{"compound": "gas-phase ion-pair formation e⁻ + SnCl4(SMe2) → SnCl4⁻ + Me2S⁺ + e⁻", "method": "ωB97M-V//ωB97X-D3(BJ)", "remark": "not checked against measurements", "thermodynamic energy threshold E_thr at 0 K [eV]": 6.62}
{"compound": "electron-impact cracking of WCl2(NH2) gas to WCl(NH2)⁺ + Cl + 2e⁻", "method": "CCSD(T)//ωB97X-D3(BJ)", "remark": "not checked against measurements", "thermodynamic energy threshold E_thr at 0 K [eV]": 11.86}
{"compound": "electron-impact fragmentation of Rh(PF3)2 gas into the positive ion Rh(PF3)⁺ and the negative ion PF3⁻", "method": "r2SCAN-D4//ωB97X-D3(BJ)", "remark": "not checked against measurements", "thermodynamic energy threshold E_thr at 0 K [eV]": 9.75}
{"compound": "gas-phase dissociative electron attachment e⁻ + SnH3(OMe) → SnH3⁻ + OCH3", "method": "B2GP-PLYP-D3(BJ)//ωB97X-D3(BJ)", "remark": "not checked against measurements", "thermodynamic energy threshold E_thr at 0 K [eV]": 1.49}
{"compound": "gas-phase dissociative ionization e⁻ + Ir(OMe) → Ir + OCH3⁺ (rearranged) + 2 e⁻", "method": "CCSD(T)//ωB97X-D3(BJ)", "remark": "not checked against measurements", "thermodynamic energy threshold E_thr at 0 K [eV]": 10.04}
{"compound": "gas-phase dissociative ionization e⁻ + RhCp(PMe3) → RhCp⁺ + PMe3 + 2 e⁻", "method": "B2GP-PLYP-D3(BJ)//ωB97X-D3(BJ)", "remark": "not checked against measurements; a ground state's spin is unsure", "thermodynamic energy threshold E_thr at 0 K [eV]": 8.56}
{"compound": "dissociative electron attachment to gas-phase Ni(OH)2 forming OH⁻ and Ni(OH)", "method": "CCSD(T)//ωB97X-D3(BJ)", "remark": "not checked against measurements; spin-contaminated", "thermodynamic energy threshold E_thr at 0 K [eV]": 2.44}
{"compound": "the gas-phase ion-pair formation e⁻ + SiPh(OMe)3 → SiPh(OMe)2⁺ + OCH3⁻ + e⁻", "method": "r2SCAN-D4//ωB97X-D3(BJ)", "remark": "not checked against measurements", "thermodynamic energy threshold E_thr at 0 K [eV]": 9.28}
{"compound": "the gas-phase ion-pair formation e⁻ + PMe2(NEt2) → PMe2⁻ + NEt2⁺ (rearranged) + e⁻", "method": "ωB97M-V//ωB97X-D3(BJ)", "remark": "not checked against measurements", "thermodynamic energy threshold E_thr at 0 K [eV]": 7.44}
{"compound": "gas-phase dissociative ionization e⁻ + SiCl2(PMe3) → SiCl2 + PMe3⁺ + 2 e⁻", "method": "B2GP-PLYP-D3(BJ)//ωB97X-D3(BJ)", "remark": "not checked against measurements", "thermodynamic energy threshold E_thr at 0 K [eV]": 8.86}
{"compound": "gas-phase dissociative ionization e⁻ + AcOEt → CH3C(O)OCH2⁺ + CH3 + 2 e⁻", "system": "parent molecule: ethyl acetate", "method": "CCSD(T)//ωB97X-D3(BJ)", "thermodynamic energy threshold E_thr at 0 K [eV]": 10.95}
{"compound": "electron-impact cracking of InHCl2 gas to InCl2⁺ + H + 2e⁻", "method": "ωB97M-V//ωB97X-D3(BJ)", "remark": "not checked against measurements", "thermodynamic energy threshold E_thr at 0 K [eV]": 10.98}